Task: estimate the r2SCAN+rVV10 result for BiSn2Cl7 (space group C2/c).
Answer: 3p orbital population per Cl atom (occupied states) 5.4 and chlorine 3p band centre (filled states only, valence band top at zero) -2.08 eV

Q: What does DFT (r2SCAN) give for Zr4IrBi2 (space group I4/mcm)?
A: The 4d orbital population per Zr atom (occupied states) is 3.1, the occupied Zr 4d band center relative to the Fermi level is -1.98 eV, the 5d orbital population per Ir atom (occupied states) is 7.8, the occupied Ir 5d band center relative to the Fermi level is -3.59 eV, the 6s orbital population per Bi atom (occupied states) is 1.7 and the occupied Bi 6s band center relative to the Fermi level is -11.23 eV.

Q: What does DFT (r2SCAN) give for glaserite-type K<sub>3</sub>NaSe<sub>2</sub>O<sub>8</sub>?
A: The 3p orbital population per K atom (occupied states) is 6.0, the potassium 3p band centre (filled states only, valence band top at zero) is -10.86 eV, the 4p orbital population per Se atom (occupied states) is 1.4, the selenium 4p band centre (filled states only, valence band top at zero) is -4.81 eV, the 2p orbital population per O atom (occupied states) is 5.0 and the oxygen 2p band centre (filled states only, valence band top at zero) is -1.70 eV.

Task: estimate the DFT (r2SCAN) result for La4Cu3O4Se4 (space group I-42m).
Answer: 5d orbital population per La atom (occupied states) 1.3, occupied La 5d band center relative to the Fermi level -3.50 eV, 4f orbital population per La atom (occupied states) 0.2, occupied La 4f band center relative to the Fermi level -2.58 eV, 3d orbital population per Cu atom (occupied states) 9.7 and occupied Cu 3d band center relative to the Fermi level -2.05 eV

Q: What does r2SCAN+rVV10 give for Tl5GaS4 (space group Pmmn)?
A: The 3p orbital population per S atom (occupied states) is 4.6 and the sulfur 3p band centre (filled states only, valence band top at zero) is -2.15 eV.

Q: What does DFT (r2SCAN) give for rhombohedral Rh<sub>3</sub>Pu<sub>2</sub>Si (space group R-3m)?
A: The 3p orbital population per Si atom (occupied states) is 2.6 and the occupied Si 3p band center relative to the Fermi level is -3.86 eV.

Task: estimate the r2SCAN+U result for K2AgCuF6 (space group Fm-3m).
Answer: 3p orbital population per K atom (occupied states) 6.0, potassium 3p band centre (filled states only, valence band top at zero) -12.00 eV, 4d orbital population per Ag atom (occupied states) 9.6, silver 4d band centre (filled states only, valence band top at zero) -1.74 eV, 3d orbital population per Cu atom (occupied states) 8.9 and copper 3d band centre (filled states only, valence band top at zero) -4.90 eV

Q: What does DFT (r2SCAN) give for hexagonal Sc<sub>10</sub>Ge<sub>3</sub>As<sub>3</sub> (space group P-62m)?
A: The 3d orbital population per Sc atom (occupied states) is 1.9, the occupied Sc 3d band center relative to the Fermi level is -1.90 eV, the 4s orbital population per Ge atom (occupied states) is 1.4, the occupied Ge 4s band center relative to the Fermi level is -8.91 eV, the 4p orbital population per Ge atom (occupied states) is 3.4 and the occupied Ge 4p band center relative to the Fermi level is -2.61 eV.

Q: What does DFT (r2SCAN) give for rhombohedral GaCu<sub>6</sub>Pd<sub>12</sub> (space group R-3)?
A: The 4d orbital population per Pd atom (occupied states) is 9.4, the occupied Pd 4d band center relative to the Fermi level is -2.65 eV, the 3d orbital population per Cu atom (occupied states) is 9.8, the occupied Cu 3d band center relative to the Fermi level is -2.12 eV, the 4s orbital population per Ga atom (occupied states) is 1.1 and the occupied Ga 4s band center relative to the Fermi level is -7.12 eV.

Task: estimate the DFT (r2SCAN) result for tetragonal Ga<sub>5</sub>AgMg<sub>2</sub> (space group I4/mmm).
Answer: 4d orbital population per Ag atom (occupied states) 9.8, occupied Ag 4d band center relative to the Fermi level -5.30 eV, 4s orbital population per Ga atom (occupied states) 1.4, occupied Ga 4s band center relative to the Fermi level -5.74 eV, 4p orbital population per Ga atom (occupied states) 2.3 and occupied Ga 4p band center relative to the Fermi level -3.66 eV

Q: What does DFT (r2SCAN) give for tetragonal Rh<sub>5</sub>Ti<sub>4</sub>Y (space group P4/mmm)?
A: The 4d orbital population per Y atom (occupied states) is 2.1, the occupied Y 4d band center relative to the Fermi level is -2.14 eV, the 3d orbital population per Ti atom (occupied states) is 2.7, the occupied Ti 3d band center relative to the Fermi level is -2.93 eV, the 4d orbital population per Rh atom (occupied states) is 8.3 and the occupied Rh 4d band center relative to the Fermi level is -3.41 eV.

Q: What does r2SCAN+rVV10 give for triclinic C<sub>20</sub>H<sub>20</sub>MnN<sub>2</sub>O<sub>8</sub> (space group P-1)?
A: The 2p orbital population per C atom (occupied states) is 2.5, the carbon 2p band centre (filled states only, valence band top at zero) is -6.43 eV, the 2p orbital population per O atom (occupied states) is 4.7 and the oxygen 2p band centre (filled states only, valence band top at zero) is -5.27 eV.